Simulation summary

When a neutral Ba vacancy (VBa) (site 1 of 3) in Ba3LaTi4O12 (#123) (pure-element reservoirs, 40-atom supercell) is calculated with r2SCAN meta-GGA (remark: doubtful: it includes the strain energy of another functional's geometry), the formation energy is 3.89 eV.
When a (001)-oriented CsTeSe3 surface (#14) (slab thickness = 6.5 Å) is calculated with HSE06 hybrid DFT, the computed band gap is 1.00 eV.
When CaMnF6 (#148) is calculated with HSE06 hybrid DFT, the computed widest gap near the Fermi level is 5.587 eV, the computed gap between filled and empty levels is 5.587 eV and the largest spin moment on one atom is 2.659 μB.
We ran r2SCAN meta-GGA on substitutional Ge on the Ga site (GeGa) (14-fold site) in Ru3PtGa4 (#166) (on 1 of 16 sublattice sites) and found that its density of states within about 0.4 eV of the Fermi level is 0.294 states/eV per atom.
We ran WC on the (11-20) surface of AlB3N4 (R3m) (6.7 Å film) and found that its electron affinity is 3.51 eV.
When a neutral Al vacancy (VAl) (site 2 of 2) in ordered In0.25Al0.75N (#38) (32-atom supercell) is calculated with r2SCAN meta-GGA, the net spin moment of the cell is 3 μB and the largest spin moment on one atom is 0.619 μB.
When a (10-10)-oriented Pt2Si3 surface (#194) (slab thickness = 6.8 Å) is calculated with r2SCAN meta-GGA, the density of states within about 0.2 eV of the Fermi level is 0.549 states/eV per atom.
We ran DFT (PBEsol) on a (010)-oriented CuIn2Se3Cl surface (#8) (slab thickness = 8.2 Å) and found that its computed band gap is 0.44 eV.